Task: estimate the PBEsol result for the band of the rock of NH2 bonded to Si (the higher in wavenumber of 2 such; one mode per cell) at the reacting site after the step N-H* + HfCp(NMe2)3 → N-Hf(C5H5)(NMe2)2* + HNMe2 on (0001)-oriented β-Si₃N₄ with 6.0 NH₂ and 6.0 NH surface species per nm² (1.5 nm² cell) (remark: not checked against measurements; the product may have lower forms).
Answer: IR intensity per cell with the field normal to the surface 2.5 km/mol